Relaxed structures from a DFT study of the aqueous cleavage of the Si-N bond of Si(NH2)2-NH in the ring Si(NH2)2NH(SiH2NH)3 (a cluster model of silicon nitride) by H3PO4; 3 further explicit waters

They can include metastable forms and fragments. Learned potentials proposed many of the starting structures.

The reactants' complex (23 H, 6 N, 7 O, 1 P and 4 Si atoms, singlet), relaxed in B3LYP-D4 in a continuum of water:
41
pbc="F F F"
N -2.188 -2.019 2.672
Si -0.819 -1.385 1.92
N 0.732 -2.288 2.328
N -0.936 -1.584 0.234
Si -2.303 -1.42 -0.804
N -2.383 0.218 -1.393
Si -2.117 1.648 -0.437
N -2.622 1.483 1.205
Si -1.627 1.475 2.619
N -0.493 0.165 2.557
O 1.683 -1.06 -1.048
P 2.634 -0.326 -0.133
O 2.776 -0.86 1.265
O 4.099 -0.294 -0.772
O 2.192 1.207 -0.003
O 1.756 2.232 -2.451
O 0.181 0.133 -2.95
O 4.138 1.012 -3.084
H -2.702 -2.818 2.311
H -2.407 -1.822 3.645
H 0.735 -3.247 1.96
H 1.578 -1.788 1.918
H -0.031 -1.479 -0.257
H -2.178 -2.302 -1.988
H -3.509 -1.809 -0.038
H -3.009 0.358 -2.19
H -0.675 1.968 -0.35
H -2.836 2.737 -1.141
H -3.625 1.383 1.373
H -2.563 1.365 3.764
H -0.808 2.702 2.766
H 0.483 0.415 2.719
H 0.734 -0.34 -2.274
H 0.89 -2.36 3.341
H 4.141 0.143 -1.675
H 1.412 3.12 -2.627
H 2.009 1.659 -0.873
H 1.058 1.582 -2.741
H -0.699 0.216 -2.525
H 3.304 1.531 -2.984
H 3.995 0.45 -3.861

The products' complex (23 H, 6 N, 7 O, 1 P and 4 Si atoms, singlet), relaxed in B3LYP-D4 in a continuum of water:
41
pbc="F F F"
N -1.13 -1.844 -0.761
Si 0.246 -1.868 0.649
N 1.678 -1.968 1.951
N -0.741 -0.953 1.724
Si -2.254 -0.118 1.625
N -2.171 1.268 0.603
Si -3.352 1.969 -0.437
N -2.553 2.61 -1.83
Si -1.089 2.03 -2.531
N 0.385 2.532 -1.737
O 2.288 0.665 -1.864
P 2.528 -0.179 -0.545
O 3.741 -1.035 -0.784
O 1.235 -1.123 -0.473
O 2.536 0.696 0.683
O 0.261 -3.533 0.648
O 0.539 2.38 1.35
O 3.899 -3.339 0.592
H -0.792 -2.351 -1.586
H -2.027 -2.272 -0.508
H 1.378 -2.396 2.832
H 2.059 -1.041 2.172
H -0.324 -0.811 2.644
H -2.578 0.224 3.033
H -3.329 -0.976 1.07
H -1.35 1.853 0.809
H -4.119 3.097 0.155
H -4.313 0.878 -0.743
H -2.899 3.508 -2.172
H -1.128 0.552 -2.47
H -0.979 2.493 -3.932
H 0.778 3.412 -2.081
H 4.737 -3.349 1.077
H 2.468 -2.538 1.596
H -1.329 -0.895 -1.096
H -0.361 -4.019 0.09
H 0.97 3.208 1.606
H 1.281 1.76 1.122
H 0.335 2.592 -0.711
H 3.92 -2.504 0.053
H 1.554 1.385 -1.822

An intermediate (23 H, 6 N, 7 O, 1 P and 4 Si atoms, singlet), relaxed in B3LYP-D4 in a continuum of water:
41
pbc="F F F"
N -1.588 -2.541 -0.771
Si -1.243 -0.845 -0.741
N -1.986 -0.758 -2.628
N -2.258 0.476 -0.316
Si -2.397 1.24 1.238
N -1.002 2.165 1.667
Si -0.108 3.128 0.554
N 1.011 2.267 -0.46
Si 0.743 1.387 -1.881
N 0.395 -0.38 -1.511
O 0.692 -2.892 1.815
P 0.777 -1.304 1.604
O -0.548 -0.899 0.853
O 1.945 -1.006 0.679
O 0.788 -0.687 2.969
O 3.443 1.204 0.897
O 2.025 1.746 3.286
O 0.792 -4.077 -0.61
H -2.237 -2.934 -1.449
H -1.739 -2.975 0.138
H -1.539 -1.416 -3.277
H -2.983 -0.997 -2.628
H -2.93 0.816 -1.001
H -2.675 0.306 2.351
H -3.566 2.143 1.067
H -0.471 1.818 2.466
H 0.681 4.137 1.293
H -1.102 3.756 -0.348
H 1.936 2.108 -0.037
H 1.949 1.312 -2.728
H -0.438 1.878 -2.614
H 0.575 -0.937 -2.357
H 0.802 -3.397 0.961
H -1.921 0.167 -3.065
H 1.524 -3.715 -1.133
H 4.389 0.998 0.872
H 1.14 -0.673 -0.824
H 2.616 1.715 2.505
H 1.544 0.887 3.221
H 2.967 0.334 0.829
H -0.005 -3.555 -0.884

An intermediate (23 H, 6 N, 7 O, 1 P and 4 Si atoms, singlet), relaxed in B3LYP-D4 in a continuum of water:
41
pbc="F F F"
N -1.174 -2.282 -0.742
Si -1.037 -0.547 -0.782
N -1.698 -0.649 -2.708
N -2.26 0.627 -0.456
Si -2.616 1.416 1.046
N -1.336 2.399 1.664
Si -0.376 3.446 0.681
N 0.903 2.669 -0.19
Si 0.823 1.773 -1.649
N 0.529 0.063 -1.376
O 0.788 -2.006 2.515
P 0.741 -0.606 1.8
O -0.547 -0.506 0.954
O 1.933 -0.598 0.763
O 0.845 0.46 2.839
O 2.717 2.404 2.334
O 1.505 -4.104 1.187
O 1.293 -3.421 -1.422
H -1.806 -2.756 -1.383
H -1.251 -2.704 0.181
H -1.674 0.262 -3.176
H -1.128 -1.279 -3.282
H -2.878 0.899 -1.218
H -3.007 0.479 2.126
H -3.78 2.281 0.719
H -0.786 1.925 2.389
H 0.251 4.477 1.54
H -1.297 4.059 -0.306
H 1.733 2.512 0.393
H 2.109 1.833 -2.384
H -0.257 2.373 -2.47
H 0.887 -0.49 -2.161
H 1.056 -2.814 1.953
H -2.664 -0.985 -2.783
H 1.902 -2.701 -1.646
H 2.073 1.685 2.545
H 1.553 -0.349 -0.163
H 1.524 -3.892 0.215
H 2.417 -4.336 1.421
H 3.574 1.958 2.284
H 0.418 -2.971 -1.251

A reactant or product on its own (17 H, 6 N, 4 O, 1 P and 4 Si atoms, singlet), relaxed in B3LYP-D4 in a continuum of water:
32
pbc="F F F"
N -1.042 2.481 -1.088
Si 0.446 2.977 -0.319
N 1.235 1.638 0.417
Si 1.358 1.233 2.079
N 0.741 -0.386 2.352
Si -0.91 -0.922 2.152
N -1.488 -0.658 0.542
Si -1.078 -1.377 -0.935
N -0.5 -0.121 -2.118
N -2.386 -2.116 -1.687
O 0.254 -2.308 -0.702
P 1.866 -2.098 -0.75
O 2.106 -0.718 -1.305
O 2.258 -2.159 0.798
O 2.483 -3.273 -1.424
H -1.381 3.098 -1.829
H -1.826 2.271 -0.464
H 0.236 3.986 0.748
H 1.258 3.55 -1.418
H 1.615 0.924 -0.222
H 0.602 2.266 2.829
H 2.754 1.185 2.579
H 1.16 -0.806 3.19
H -0.903 -2.358 2.51
H -1.851 -0.181 3.025
H -2.286 -0.02 0.5
H 0.543 -0.141 -2.118
H -0.826 -0.265 -3.08
H -3.075 -2.631 -1.143
H -2.349 -2.44 -2.652
H 1.763 -1.495 1.355
H -0.775 0.866 -1.822

A reactant or product on its own (17 H, 6 N, 4 O, 1 P and 4 Si atoms, singlet), relaxed in B3LYP-D4 in a continuum of water:
32
pbc="F F F"
N 2.77 1.694 0.642
Si 1.418 2.655 1.254
N -0.042 1.772 1.169
Si -0.913 0.912 2.388
N -0.713 -0.805 2.361
Si -1.685 -1.988 1.569
N -2.136 -1.492 -0.033
Si -1.163 -0.857 -1.274
N -1.412 0.817 -1.474
N -1.17 -1.645 -2.817
O 0.396 -1.141 -0.723
P 1.813 -1.053 -1.42
O 2.818 -1.865 -0.7
O 1.56 -1.537 -2.904
O 2.165 0.46 -1.549
H 3.61 2.245 0.438
H 3.058 0.933 1.266
H 1.636 3.046 2.667
H 1.4 3.847 0.375
H -0.386 1.582 0.214
H -2.367 1.139 2.203
H -0.444 1.449 3.686
H 0.194 -1.149 2.683
H -0.891 -3.241 1.585
H -2.981 -2.228 2.251
H -3.133 -1.565 -0.24
H -2.304 1.217 -1.191
H -1.045 1.304 -2.291
H -1.299 -2.659 -2.829
H -1.747 -1.229 -3.548
H 0.57 -1.589 -3.117
H 2.423 0.972 -0.64

A reactant or product on its own (17 H, 6 N, 4 O, 1 P and 4 Si atoms, singlet), relaxed in B3LYP-D4 in a continuum of water:
32
pbc="F F F"
N 0.362 -1.183 3.038
Si -1.244 -0.613 2.755
N -1.199 0.113 1.106
Si -2.648 0.749 0.205
N -2.084 1.513 -1.211
Si -1.371 0.753 -2.603
N 0.349 0.591 -2.554
Si 1.375 -0.397 -1.606
N 0.3 -1.458 -0.739
N 2.595 -1.033 -2.612
O 2.246 0.365 -0.426
P 2.168 1.371 0.818
O 0.764 1.919 0.916
O 2.457 0.417 2.072
O 3.3 2.337 0.714
H 0.613 -2.074 2.602
H 0.645 -1.22 4.021
H -1.556 0.462 3.713
H -2.297 -1.648 2.703
H -0.464 0.899 1.107
H -3.456 -0.446 -0.096
H -3.317 1.697 1.114
H -1.896 2.514 -1.115
H -2.008 -0.584 -2.646
H -1.679 1.553 -3.808
H 0.842 1.177 -3.231
H -0.304 -2.047 -1.317
H 0.768 -2.07 -0.067
H 3.443 -1.423 -2.207
H 2.34 -1.523 -3.467
H 1.681 -0.135 2.38
H -0.725 -0.579 0.44
